Compound  Space group  System  measured  Functional  Remark  Result
TiMoSe2Te2  P3m1  neutral Ti vacancy, 24-atom cell, from the pure elements  -  r2SCAN+rVV10  doubtful: it includes the strain energy of another functional's geometry  defect formation enthalpy ΔH$_f$ 3.65 eV
orthorhombic Ta$_2$O$_5$  No. 65  (010) face, 6.6 Å thick film  Ta2O5 (phase not stated): electron affinity 3.3 eV  PBEsol  -  electron affinity 4.01 eV
Al4BiAs2Sb  R3m  (11-20) facet, slab thickness = 8.5 Å  -  PBE  -  mean nearest-neighbour distance 2.534 Å; height difference between the highest and lowest nuclei in the film 7.628 Å; shortest interatomic distance 2.456 Å
trigonal GaIn$_2$As$_3$  No. 156  (11$\bar{2}$0) face, 8.4 Å thick film  -  PBEsol  -  valence band maximum below the vacuum level 4.96 eV